DFT results

DFT (LDA) run on GeSbTe3 (space group R-3, #148) (remark: doubtful: it includes the strain energy of another functional's geometry) finished: heat of formation = 0.0 eV per atom
DFT-PBEsol run on trizinc diantimonide (space group C2/m, #12) finished: heat of formation = 0.0 eV per atom; vs lab value: Zn3Sb2 (phase not stated): formation enthalpy = -30.5 kJ/mol (298 K)